First-principles data

In the lab, undoped SnAg2Se3 (phase not stated) shows a band gap of 0.81 eV (293 K, photoelectric gap, photoconductivity). A neutral vacancy on the Se sublattice (V_Se) (next to 3 Ag and 1 Sn) in monoclinic SnAg2Se3 in #8 (calculated in a cell of 36 atoms) was studied in PBE0-1/3, where its computed widest band gap in the vicinity of the Fermi level equals 2.286 eV and its computed energy gap between occupied and unoccupied states equals 2.286 eV.

A substitutional In impurity at the Sn site (In_Sn) in rhombohedral SnMo3Nb3Ge in #146 (site fraction 1/4) was studied in HSE06 hybrid DFT, where its DOS within ~0.4 eV of EF equals 0.332 states/eV per atom.

Within r2SCAN+rVV10, a (10-11)-oriented rhombohedral Ni6Fe surface in #148 (12.3 Å thick film) is found to have a magnetization M of 1.06 Bohr magnetons per atom.

A sheet of PbSnSSe in Pm (2 layers) was studied in HISS (remark: doubtful), where its electron affinity χ equals 5.07 eV.

a (100)-oriented tetragonal Na2RbSbO4 surface in #121 (11.9 Å thick film) was studied in HSE12s, where its E_vac − E_VBM equals 7.64 eV.

Within DFT-LDA, a slab model of the (101) surface of IrTa (~11 Å slab cut parallel to the {210} planes of the cubic parent structure) is found to have a vacuum work function of 4.49 eV.

A neutral Al vacancy (site 5 of 7) in Al7P3As4 in R3m (42-atom cell) was studied in HSE06 hybrid DFT (remark: doubtful: a hybrid seldom loses a moment, so this one has probably kept a false state from its start), where its computed widest band gap in the vicinity of the Fermi level equals 0.656 eV, its computed energy gap between occupied and unoccupied states equals 0.000 eV, its total spin moment per cell equals 0.000 Bohr magnetons and its largest single-site spin moment (m_max) equals 0.314 Bohr magnetons.

Within rMS-RPBEl, a slab model of the (100) surface of Rh5Nb (around 8 Å in thickness) is found to have a vacuum work function of 4.59 eV.

tetragonal InAuBa2O4 in #123 was studied in vdW-DF-C09, where its computed widest band gap in the vicinity of the Fermi level equals 1.414 eV and its computed energy gap between occupied and unoccupied states equals 1.414 eV.

Within r2SCAN meta-GGA, a neutral vacancy on the In sublattice (V_In) (9-fold site) in trigonal In5AgY3 in #157 (calculated in a cell of 27 atoms) is found to have a DOS within ~0.4 eV of EF of 0.435 states/eV per atom.

Within HSE06 hybrid DFT, a substitutional Sn impurity at the Sb site (Sn_Sb) in rhombohedral Ca3LiSbO6 in #167 (site fraction 1/4) is found to have a computed widest band gap in the vicinity of the Fermi level of 4.820 eV, a computed energy gap between occupied and unoccupied states of 0.520 eV, a total spin moment per cell of 1 Bohr magnetons and a largest single-site spin moment (m_max) of 0.156 Bohr magnetons.

Within HSE06 hybrid DFT, MoCr in Cmmm is found to have a computed E_gap of 0.00 eV.

Within HISS, a (110)-oriented tetragonal Ru2MoHf3 surface in #123 (11.4 Å thick film) is found to have a vacuum work function of 4.38 eV.

Within PBEsol+DMFT, a substitutional Fe impurity at the Pd site (Fe_Pd) in CsCl-type InPd (doped with 25% iron) is found to have a largest lasting magnetic moment of any d shell in the paramagnetic regime of 1.880 Bohr magnetons and a maximum short-time (τ = 0) d-shell moment of 2.312 Bohr magnetons.

Ba2MgAu4Ge3 in P-4m2 was studied in r2SCAN meta-GGA, where its DOS within ~0.4 eV of EF equals 0.415 states/eV per atom.

monoclinic Fe3GaCu4S8 in #5 was studied in HSE06 hybrid DFT (remark: not the ground state), where its largest single-site spin moment (m_max) equals 3.921 Bohr magnetons.